DFT results

## Mg2CdS3 (Cmc21), carriers: holes
HSE06 with spin-orbit coupling where it matters, averaged at 300 K, over all directions results
average hole effective mass (HSE06): 1.81 mₑ

## Mg3ZnBeTe5 (P1), carriers: holes
HSE06 with spin-orbit coupling where it matters, averaged at 300 K, over all directions results
average hole effective mass (HSE06): 0.68 mₑ

## SrAg2GeS4 (I-42m)
HSE06 with spin-orbit coupling where it matters, averaged at 300 K, over all directions results
average hole effective mass (HSE06): 0.47 mₑ

## defect chalcopyrite CdAl2Te4 (I-4)
HSE06 with spin-orbit coupling where it matters, averaged at 300 K, over all directions results
average hole effective mass (HSE06): 0.69 mₑ

## GaAlN2 (Pna21)
HSE06 with spin-orbit coupling where it matters, averaged at 300 K, over all directions results
average hole effective mass (HSE06): 1.18 mₑ

## chalcopyrite AgAlS2
HSE06 with spin-orbit coupling where it matters, averaged at 300 K, over all directions results
average hole effective mass (HSE06): 1.91 mₑ

## Tl4ZrS4 (P-421c), carriers: holes
HSE06 with spin-orbit coupling where it matters, averaged at 300 K, over all directions results
average hole effective mass (HSE06): 1.94 mₑ

## MgZnSi2As4 (I-4)
HSE06 with spin-orbit coupling where it matters, averaged at 300 K, over all directions results
average hole effective mass (HSE06): 0.39 mₑ

## orthorhombic ZnGeN2, carriers: holes
HSE06 with spin-orbit coupling where it matters, averaged at 300 K, over all directions results
average hole effective mass (HSE06): 1.27 mₑ

## Mg2CdZn2S5 (Pmm2), carriers: holes
HSE06 with spin-orbit coupling where it matters, averaged at 300 K, over all directions results
average hole effective mass (HSE06): 0.69 mₑ

## Ag2Al4AsPS4 (Pmc21), carriers: holes
HSE06 with spin-orbit coupling where it matters, averaged at 300 K, over all directions results
average hole effective mass (HSE06): 0.60 mₑ

## ZnBeSe2 (I-42d)
HSE06 with spin-orbit coupling where it matters, averaged at 300 K, over all directions results
average hole effective mass (HSE06): 0.61 mₑ

## HgCd7Te8 (F-43m)
HSE06 with spin-orbit coupling where it matters, averaged at 300 K, over all directions results
average hole effective mass (HSE06): 0.49 mₑ

## Cd4Te3Se (Pmm2)
HSE06 with spin-orbit coupling where it matters, averaged at 300 K, over all directions results
average hole effective mass (HSE06): 0.48 mₑ

## SrAl2Te4 (I422)
HSE06 with spin-orbit coupling where it matters, averaged at 300 K, over all directions results
average hole effective mass (HSE06): 0.53 mₑ

## ZnBeS2 (Pmc21)
HSE06 with spin-orbit coupling where it matters, averaged at 300 K, over all directions results
average hole effective mass (HSE06): 0.83 mₑ